Calculated properties

At the HSE06@PBE level, orthorhombic cadmium indium aluminum oxide CdInAlO4 (space group Imma) shows a calculated E_g of 2.83 eV. At the GW (G0W0 from PBE) level, tetragonal titanium orthosilicate (space group I41md) shows a calculated E_g of 3.28 eV.